Simulation summary

barium lead oxide (BaPb3O4) [Pm] was studied in WC (remark: doubtful: it includes the strain energy of another functional's geometry), where its PbO–BaO mixing energy (Pbcm endmembers as reference) equals -37.64 meV per atom.